LAK on r2SCAN geometries predicts that an O atom (bonded to 3 Ga at 1.84 to 2.02 Å) in amorphous Ga-Zn-O with Ga:Zn = 5:1 (sample 2, generated by quenching, no defect introduced) (remark: such values missed their lab check; a learned potential made the glass) has a ¹⁷O NMR quadrupolar coupling parameter C_Q of 5.20 MHz.
LAK on r2SCAN geometries gives an O atom (bonded to 3 In and 1 Zn; 3.86 Å from the defect) at an O vacancy holding one H (charge +1; as H on metal; the missing O was bonded to 4 In; nearest metals In at 2.2 Å, In at 2.3 Å, In at 2.5 Å, In at 2.5 Å and Ga at 3.5 Å) in amorphous InGaZnO4 of low density (5.53 g/cm³) (remark: such values missed their lab check; a learned potential made the glass) a ¹⁷O NMR quadrupolar coupling parameter C_Q of 0.83 MHz.
LAK on r2SCAN geometries gives an O atom (bonded to 2 In, 1 Ga and 1 Zn at 1.94 to 2.35 Å) in In-Ga-Zn oxide (amorphous, 2:1:1 metal atomic ratio) (sample 5, generated by quenching, no defect introduced) (remark: such values missed their lab check; a learned potential made the glass) a ¹⁷O NMR quadrupolar coupling parameter C_Q of -3.83 MHz.
HSE06 on r2SCAN geometries predicts that an O atom (bonded to 2 Ga and 1 Zn; 3.95 Å from the defect) at an O vacancy (charge +2; the missing O was bonded to 1 In and 2 Ga; nearest metals In at 1.8 Å, Ga at 1.9 Å, Ga at 2.2 Å, Ga at 3.5 Å and Zn at 3.7 Å) in amorphous In-Ga-Zn oxide (In:Ga:Zn = 1:2:1) (remark: such values missed their lab check; a learned potential made the glass; includes a lasting rearrangement of the glass) has a ¹⁷O NMR quadrupolar coupling parameter C_Q of 3.33 MHz.
HSE06 on r2SCAN geometries gives an O atom (bonded to 4 In; 3.74 Å from the defect) at an O vacancy holding one H (charge +1; as H on metal; the missing O was bonded to 1 In and 2 Ga; nearest metals Ga at 1.7 Å, In at 2.2 Å, Ga at 2.4 Å, Ga at 2.7 Å and Ga at 3.5 Å) in amorphous In-Ga-O with In:Ga = 3:1 (remark: such values missed their lab check; a learned potential made the glass) a ¹⁷O NMR quadrupolar coupling parameter C_Q of 3.85 MHz.
LAK on r2SCAN geometries gives an O atom (bonded to 4 In; 2.77 Å from the defect) at an O vacancy (charge +2; the missing O was bonded to 3 In; nearest metals In at 2.5 Å, In at 2.7 Å, In at 2.8 Å, In at 2.9 Å and In at 3.6 Å) in amorphous-phase In2O3 (remark: such values missed their lab check; a learned potential made the glass) a ¹⁷O NMR quadrupolar coupling parameter C_Q of 2.47 MHz.
r²SCAN gives an O atom (bonded to 1 In and 3 Zn; 2.71 Å from the defect) at interstitial H (charge -1; as H on metal; nearest metals Zn at 1.8 Å, In at 1.9 Å, Zn at 2.0 Å, Zn at 3.0 Å and In at 3.1 Å) in amorphous In-Zn-O with In:Zn = 1:1 (remark: such values missed their lab check; a learned potential made the glass; it may ionize in a larger cell; usually not the lowest form at this charge) a ¹⁷O NMR quadrupolar coupling parameter C_Q of 2.09 MHz and a ηQ of 0.52.
LAK on r2SCAN geometries predicts that an O atom (bonded to 4 In; to 3 In without the defect; 2.40 Å from the defect) at an O vacancy holding one H (charge -1; as H on metal; the missing O was bonded to 4 In; nearest metals In at 1.8 Å, In at 2.0 Å, In at 2.6 Å, In at 2.8 Å and In at 3.4 Å) in In-Ga-Zn oxide (amorphous, 4:1:1 metal atomic ratio) (remark: such values missed their lab check; a learned potential made the glass; it may ionize in a larger cell; metals trap two of the electrons, and in HSE06 such forms are almost never as stable as charge +1) has a ¹⁷O NMR quadrupolar coupling parameter C_Q of 2.31 MHz.
LAK on r2SCAN geometries gives an O atom (bonded to 3 Ga at 1.85 to 2.07 Å) in In-Ga-Zn oxide (amorphous, 2:2:1 metal atomic ratio) (sample 3, generated by quenching, no defect introduced) (remark: such values missed their lab check; a learned potential made the glass) a ¹⁷O NMR quadrupolar coupling parameter C_Q of 5.02 MHz.
HSE06 on r2SCAN geometries predicts that an O atom (bonded to 2 In, 1 Ga and 1 Zn at 1.81 to 2.48 Å) in In-Ga-Zn oxide (amorphous, 3:1:2 metal atomic ratio) (sample 2, generated by quenching, no defect introduced) (remark: such values missed their lab check; a learned potential made the glass) has a ¹⁷O NMR quadrupolar coupling parameter C_Q of -3.17 MHz.
r²SCAN gives an O atom (bonded to 1 In and 2 Ga at 1.85 to 2.13 Å) (the highest in coupling of 3 such) in amorphous In-Ga-O with In:Ga = 1:5 (sample 2, generated by quenching, no defect introduced) (remark: such values missed their lab check; a learned potential made the glass) a ¹⁷O NMR quadrupolar coupling parameter C_Q of 5.84 MHz and a ηQ of 0.48.
HSE06 on r2SCAN geometries predicts that an O atom (bonded to 2 Ga and 1 Zn at 1.85 to 1.93 Å) in In-Ga-Zn oxide (amorphous, 1:3:2 metal atomic ratio) (sample 5, generated by quenching, no defect introduced) (remark: such values missed their lab check; a learned potential made the glass) has a ¹⁷O NMR quadrupolar coupling parameter C_Q of 6.13 MHz.
LAK on r2SCAN geometries gives an O atom (of a hydroxyl; neighbours Zn at 1.98 Å (which has 4 O), In at 2.19 Å (5 O), In at 2.53 Å (6 O); H at 0.970 Å; 0.97 Å from the defect) at interstitial H (charge +1; as a hydroxyl; nearest metals Zn at 2.3 Å, In at 2.6 Å, In at 2.8 Å, Ga at 2.8 Å and Zn at 3.3 Å) in amorphous In-Ga-Zn oxide (In:Ga:Zn = 1:1:2) (remark: such values missed their lab check; a learned potential made the glass) a ¹⁷O NMR quadrupolar coupling parameter C_Q of -6.67 MHz and a ηQ of 0.27.
HSE06 on r2SCAN geometries gives an O atom (bonded to 1 In and 3 Zn at 1.95 to 2.10 Å) in amorphous In-Ga-Zn oxide (In:Ga:Zn = 2:1:2) (defect-free, quenched sample 4) (remark: such values missed their lab check; a learned potential made the glass) a ¹⁷O NMR quadrupolar coupling parameter C_Q of -2.20 MHz.
HSE06 on r2SCAN geometries predicts that an O atom (bonded to 2 In and 1 Ga; 3.56 Å from the defect) at an O vacancy holding one H (charge +1; as H on metal; the missing O was bonded to 2 In, 1 Ga and 1 Zn; nearest metals Ga at 1.8 Å, In at 2.1 Å, Zn at 2.5 Å, In at 2.5 Å and In at 3.6 Å) in In-Ga-Zn oxide (amorphous, 2:3:1 metal atomic ratio) (remark: such values missed their lab check; a learned potential made the glass) has a ¹⁷O NMR quadrupolar coupling parameter C_Q of 6.08 MHz.
r2SCAN with semicore states predicts that an O atom (bonded to 1 In, 1 Ga and 2 Zn at 1.89 to 2.20 Å) in In-Ga-Zn oxide (amorphous, 4:2:3 metal atomic ratio) (sample 1, generated by quenching, no defect introduced) (remark: such values missed their lab check; a learned potential made the glass) has a ¹⁷O NMR quadrupolar coupling parameter C_Q of 3.03 MHz.
LAK on r2SCAN geometries gives an O atom (bonded to 2 In and 2 Zn; 3.80 Å from the defect) at interstitial H (charge +1; as a hydroxyl; nearest metals Zn at 2.4 Å, Zn at 2.6 Å, Zn at 2.6 Å, In at 2.7 Å and In at 2.8 Å) in amorphous In-Zn-O with In:Zn = 1:2 (remark: such values missed their lab check; a learned potential made the glass) a ¹⁷O NMR quadrupolar coupling parameter C_Q of -3.53 MHz.
HSE06 on r2SCAN geometries predicts that an O atom (bonded to 1 Ga and 2 Zn; 3.60 Å from the defect) at interstitial H (charge -1; as a hydroxyl; nearest metals Zn at 2.3 Å, Zn at 2.4 Å, Ga at 2.6 Å, Ga at 2.6 Å and Ga at 2.9 Å) in amorphous Ga-Zn oxide (Ga:Zn = 1:2) (remark: such values missed their lab check; a learned potential made the glass; metals trap two of the electrons, and in HSE06 such forms are almost never as stable as charge +1; the sign means little, as η is near 1) has a ¹⁷O NMR quadrupolar coupling parameter C_Q of 5.12 MHz.
r²SCAN gives an O atom (bonded to 4 In; 2.96 Å from the defect) at interstitial H (charge -1; as a hydroxyl; nearest metals Ga at 2.4 Å, In at 2.6 Å, Ga at 2.9 Å, Ga at 3.0 Å and Ga at 3.1 Å) in amorphous In-Ga-O with In:Ga = 1:1 (remark: such values missed their lab check; a learned potential made the glass; metals trap two of the electrons, and in HSE06 such forms are almost never as stable as charge +1; includes a lasting rearrangement of the glass) a ¹⁷O NMR quadrupolar coupling parameter C_Q of 2.74 MHz and a ηQ of 0.50.
LAK on r2SCAN geometries gives an O atom (bonded to 2 In and 2 Zn; 2.75 Å from the defect) at an O vacancy holding one H (charge -1; as H on metal; the missing O was bonded to 4 Zn; nearest metals Zn at 1.3 Å, Zn at 1.7 Å, Zn at 1.7 Å, Zn at 2.8 Å and In at 3.3 Å) in amorphous In-Zn oxide (In:Zn = 1:3) (remark: such values missed their lab check; a learned potential made the glass; it may ionize in a larger cell; metals trap two of the electrons, and in HSE06 such forms are almost never as stable as charge +1; includes a lasting rearrangement of the glass) a ¹⁷O NMR quadrupolar coupling parameter C_Q of -1.73 MHz.
LAK on r2SCAN geometries predicts that an O atom (bonded to 3 Ga; 3.37 Å from the defect) at an O vacancy holding two H (charge 0; as two H on metals; the missing O was bonded to 4 Ga; nearest metals Ga at 1.8 Å, Ga at 2.1 Å, Ga at 2.2 Å, Ga at 2.3 Å and Ga at 3.2 Å) in amorphous Ga2O3 (remark: such values missed their lab check; a learned potential made the glass) has a ¹⁷O NMR quadrupolar coupling parameter C_Q of 5.19 MHz.
LAK on r2SCAN geometries predicts that an O atom (bonded to 3 Ga; 2.82 Å from the defect) at interstitial H (charge -1; as H on metal; nearest metals Ga at 1.6 Å, Ga at 2.3 Å, Zn at 2.6 Å, Zn at 3.1 Å and Zn at 3.3 Å) in In-Ga-Zn oxide (amorphous, 1:3:6 metal atomic ratio) (remark: such values missed their lab check; a learned potential made the glass; usually not the lowest form at this charge) has a ¹⁷O NMR quadrupolar coupling parameter C_Q of 5.16 MHz.
LAK on r2SCAN geometries gives an O atom (bonded to 3 In and 1 Zn; 2.71 Å from the defect) at interstitial H (charge -1; as H on metal; nearest metals Zn at 1.7 Å, In at 1.7 Å, Zn at 2.5 Å, In at 3.1 Å and In at 3.3 Å) in amorphous In-Ga-Zn oxide (In:Ga:Zn = 5:1:3) (remark: such values missed their lab check; a learned potential made the glass; usually not the lowest form at this charge) a ¹⁷O NMR quadrupolar coupling parameter C_Q of 2.19 MHz.
r²SCAN predicts that an O atom (bonded to 2 Ga and 1 Zn; 3.49 Å from the defect) at interstitial H (charge -1; as a hydroxyl; nearest metals Zn at 2.3 Å, Ga at 2.3 Å, Ga at 2.5 Å, Ga at 3.2 Å and Zn at 3.3 Å) in amorphous Ga-Zn-O with Ga:Zn = 1:1 (remark: such values missed their lab check; a learned potential made the glass; it may ionize in a larger cell; metals trap two of the electrons, and in HSE06 such forms are almost never as stable as charge +1; includes a lasting rearrangement of the glass) has a ¹⁷O NMR quadrupolar coupling parameter C_Q of 4.95 MHz and a ηQ of 0.41.
HSE06 on r2SCAN geometries gives an O atom (bonded to 1 In, 1 Ga and 2 Zn; 3.47 Å from the defect) at interstitial H (charge +1; as a hydroxyl; nearest metals In at 2.3 Å, Zn at 2.5 Å, In at 2.6 Å, Zn at 3.0 Å and In at 3.1 Å) in In-Ga-Zn oxide (amorphous, 2:1:3 metal atomic ratio) (remark: such values missed their lab check; a learned potential made the glass) a ¹⁷O NMR quadrupolar coupling parameter C_Q of -0.98 MHz.
r²SCAN gives an O atom (bonded to 1 Ga and 3 Zn; 3.11 Å from the defect) at an O vacancy holding one H (charge +1; as H on metal; the missing O was bonded to 4 Zn; nearest metals Zn at 1.7 Å, Zn at 2.1 Å, Zn at 2.7 Å, Zn at 2.7 Å and Ga at 3.2 Å) in amorphous Ga-Zn oxide (Ga:Zn = 1:5) (remark: such values missed their lab check; a learned potential made the glass; the sign means little, as η is near 1) a ¹⁷O NMR quadrupolar coupling parameter C_Q of 2.05 MHz and a ηQ of 0.97.
r²SCAN gives an O atom (bonded to 1 In, 1 Ga and 2 Zn; 2.57 Å from the defect) at an O vacancy holding one H (charge -1; as H on metal; the missing O was bonded to 2 In and 1 Zn; nearest metals In at 1.6 Å, In at 2.1 Å, In at 2.2 Å, Zn at 2.6 Å and Zn at 3.1 Å) in In-Ga-Zn oxide (amorphous, 3:1:1 metal atomic ratio) (remark: such values missed their lab check; a learned potential made the glass; it may ionize in a larger cell; metals trap two of the electrons, and in HSE06 such forms are almost never as stable as charge +1) a ¹⁷O NMR quadrupolar coupling parameter C_Q of -3.39 MHz and a ηQ of 0.59.
r²SCAN gives an O atom (bonded to 3 In; 3.80 Å from the defect) at an O vacancy (charge 0; the missing O was bonded to 4 In; nearest metals In at 1.9 Å, In at 2.1 Å, In at 2.3 Å, In at 2.3 Å and In at 3.4 Å) in In-Ga-Zn oxide (amorphous, 10:1:1 metal atomic ratio) (remark: such values missed their lab check; a learned potential made the glass) a ¹⁷O NMR quadrupolar coupling parameter C_Q of 3.96 MHz and a ηQ of 0.22.
r²SCAN predicts that an O atom (bonded to 2 In and 1 Ga; 3.40 Å from the defect) at an O vacancy (charge 0; the missing O was bonded to 4 In; nearest metals In at 1.9 Å, In at 2.1 Å, In at 2.2 Å, Ga at 3.3 Å and In at 3.6 Å) in amorphous In-Ga oxide (In:Ga = 1:2) (remark: such values missed their lab check; a learned potential made the glass) has a ¹⁷O NMR quadrupolar coupling parameter C_Q of 3.65 MHz and a ηQ of 0.53.